First-principles data

compound & space group & system & functional & result \\
\hline
SnNiLuLi & F$\bar{4}$3m, no. 216 & under biaxial strain of +1% in the (001) plane & PBEsol & strain energy per atom 1.637 meV per atom; mean in-plane stress (negative in compression) 1.763 GPa \\
KNa4CuO2Se & P4/mmm & +1.5% uniaxial strain along [001] & LDA & strain energy per atom 1.290 meV per atom; stress along the uniaxial loading direction (positive for tension) 1.409 GPa \\
Ba2ZrTiO6 & Fm-3m & -0.75% uniaxial strain along [111] & r²SCAN & strain energy per atom 0.652 meV per atom; stress along the uniaxial loading direction (positive for tension) -2.032 GPa \\
BiFrBr$_{6}$ & R$\bar{3}$, no. 148 & under biaxial strain of +2.25% in the (11$\bar{2}$0) plane & r²SCAN+rVV10 & strain energy per atom 2.808 meV per atom; mean in-plane stress (negative in compression) 0.525 GPa \\